a-SiO2 with OH coverage of 4.1 nm⁻², C atom (in C4H12N2Sn; bonded to 3 H and N; one of 4 alike) of the adsorbed product of the step O-H* + O-Sn(NMe2)3* → (O)2Sn(NMe2)2* + HNMe2 (earlier: Sn(NMe2)4 binds at O-H and loses NMe2 as HNMe2), coverage 0.69 × 10¹⁴ cm⁻² by HSE06 ΔSCF on r²SCAN+rVV10 geometries (remark: not checked against measurements; one small patch, and a learned potential made the glass; the surface is metastable, as it has a lower form; the product may have lower forms) -> XPS chemical shift of C 1s relative to carbon bonded to 3 H and N in gaseous tetrakis(dimethylamino)tin 0.69 eV